Calculated properties

Q: What does LDA on r2SCAN+rVV10 geometries give for an unsupported 6-cation-layer ZrO2 (101) slab cleaved from the tetragonal P42/nmc phase (indexed on a 3.6 × 3.6 × 5.2 Å cell, with 2 H2O taken up on each face, doped with 2 Y for Zr and 1 O vacancy per 45 Å² cell, dopants in the outermost cation layer) (remark: not checked against measurements)?
A: The solution energy (taking up bixbyite Y2O3 and giving off monoclinic ZrO2) is -0.795 eV per Y.